First-principles data

compound	space group	system	method	remark	result
amorphous Ga2O3	-	O atom (bonded to 3 Ga; 2.99 Å from the defect) at interstitial H (charge +1; as a hydroxyl; nearest metals Ga at 2.3 Å, Ga at 2.3 Å, Ga at 2.5 Å, Ga at 2.5 Å and Ga at 3.1 Å)	HSE06 on r2SCAN geometries	such values missed their lab check; a learned potential made the glass	quadrupole coupling C_Q of ¹⁷O 7.51 MHz
a-InGaZnO₄ cooled at a rate of 270 × 10¹² K/s	-	O atom (neighbours Ga at 1.84 Å (which has 4 O), Zn at 1.94 Å (4 O), Zn at 1.97 Å (4 O), In at 2.52 Å (6 O)), no defects, quench #5, broadening = 1 eV, energy calibrated to expt. ZnO peak	LAK with a full core hole on r2SCAN geometries	not checked against measurements; a learned potential made the glass	peak cross-section of the O K-edge absorption (1st of 2 peaks) 1.41 Mb; peak cross-section of the O K-edge absorption (2nd of 2 peaks) 0.37 Mb
single Zn adatom on the Mo(100) surface	-	-	transition-state theory on PBEsol	the same calculation in r2SCAN+rVV10 missed its lab check on barriers	rate per path of hopping in the second easiest direction (25 °C) 0.00012 s⁻¹; rate per path of hopping in the second easiest direction (100 °C) 0.27 s⁻¹; rate per path of hopping in the second easiest direction (250 °C) 1800 s⁻¹; rate per path of hopping in the second easiest direction (400 °C) 240000 s⁻¹
P42/nmc tetragonal HfO₂ containing 6.25% lanthanum and 6.25% vanadium on the metal sites	-	relaxed lattice parameters and positions (zero stress), one Hf₂₈La₂V₂O₆₄ SQS, no configurational averaging	HSE06 on r2SCAN+rVV10 geometries	not checked against measurements; the tetragonal cell is distorted, and is tetragonal only on average	highest filled level relative to the polar Pca21 phase's (aligned at the anions) 0.04 eV; lowest empty level relative to the polar Pca21 phase's (aligned at the anions) 0.61 eV
reaction Hf(HN(CH3)2)(N(CH3)2)2CpN* → Hf(N(CH3)2)2CpN* + HN(CH3)2* on Hf/N-terminated HfN(100)	-	-	optB88-vdW//rev-vdW-DF2	the same calculation in rev-vdW-DF2 missed its lab check; the barrier may be far too high, as the path may not begin at the reactant's lowest pose	activation barrier from the adsorbed reactant 1.02 eV
wurtzite gallium mononitride	P6₃mc, No. 186	(Cd_Ga–B_Ga) defect complex, charge -1, C1 symmetry, local vibrational mode: the 2nd highest of 7	PBEsol at r2SCAN's lattice	may lie within the host's longitudinal optical band	harmonic wavenumber 746 cm-1
amorphous 5:1:3 indium-gallium-zinc oxide	-	In atom (neighbours O at 2.05, 2.11, 2.15 and 2.18 Å; H at 1.77 Å; nearest metal Zn at 3.18 Å; 1.77 Å from the defect) at interstitial H (charge -1; as H on metal; nearest metals In at 1.8 Å, In at 2.0 Å, Zn at 2.5 Å, Zn at 2.7 Å and In at 2.9 Å)	HSE06 ΔSCF on r2SCAN geometries	not checked against measurements; a learned potential made the glass; usually not the lowest form at this charge; without the cell's charged background, about 0.2 eV higher per unit of positive charge	core-level In 3d binding-energy shift (relative to its element's mean in the defect-free film) -0.51 eV
interstitial O near the HfO₂/Ge(001) interface	-	1.1 Å into the Ge from interface 1, the upper (001) face of Ge against HfO2, bonded to 2 Ge at charge +2, bonded to 1 Ge + 1 Hf at charge -2	HSE06	one site in one model; one charge is only metastable; includes a wider rearrangement of the stack; its rebonding leaves an atom further out short of a bond; not converged with the cell's size; its depth differs with its charge; this method missed its lab check	transition level above valence band of Ge (0/-1) 1.71 eV; transition level below conduction band of Ge (0/-1) -1.04 eV; transition level above valence band of amorphous HfO2 (0/-1) 3.58 eV; transition level below conduction band of amorphous HfO2 (0/-1) 1.97 eV; transition level above valence band of Ge (0/-2) 1.07 eV; transition level below conduction band of Ge (0/-2) -0.41 eV
bare W(110)	-	gain peak (mostly the C-H stretch of CH3 bonded to Si and W) in the infrared difference spectrum (after less before, reacting groups only, field normal to the surface, 20 cm-1 line width) of the step SiMe3(NMe2) → SiMe3* + NMe2*, 1.1 nm² cell	r2SCAN+rVV10	such values missed their lab check in r2SCAN+rVV10; the product may have lower forms	harmonic wavenumber 3024 cm-1
stibnite Sb2S3	Pnma	Mo on Sb's site, on the 4c site with 5 S neighbours at a mean 2.70 Å	r2SCAN+rVV10 with HSE06 band edges	less sure for a partly filled d or f shell; a charge may not be stable	transition level above valence band (+3/+2) 0.51 eV; transition level below conduction band (+3/+2) 1.32 eV; transition level above valence band (+2/+1) 0.71 eV; transition level below conduction band (+2/+1) 1.11 eV; transition level above valence band (+1/0) 0.75 eV; transition level below conduction band (+1/0) 1.08 eV
clean SrO-terminated tetragonal SrTiO₃(001) surface after substitution of 5.0 O nm⁻² by 2 Cl each	-	1.21 nm^2 surface supercell	r2SCAN+rVV10	a rebuilt layer, which a real surface needn't reach; from a provisional projection	mean ICOHP of the intact back bonds to O before the modification (surface Sr bonded to 4 Cl of the added atoms) -0.58 eV; mean ICOHP of the intact back bonds to O after the modification (surface Sr bonded to 4 Cl of the added atoms) -0.59 eV
CHC* dissociation into CH* and C* on the Al/Co-terminated CoAl(110) surface	-	-	harmonic transition-state theory on RPBE//rev-vdW-DF2	-	log10 of the backward rate constant in s⁻¹ (300 °C, per site at unit coverages) -1.6